the reaction SiBr2I* → SiBrI* + Br* on Si/Ti-terminated C54-TiSi2(131) (axes a < b < c)
functional: rev-vdW-DF2
Si-Br separation at the saddle point for the dissociating bond: 2.90 Å
magnitude of the imaginary vibrational wavenumber at the saddle point, slab kept rigid: 72 cm^-1
q_Bader(ads) at the TS: -0.84 e
zero-point energy contribution to the forward activation barrier: -0.01 eV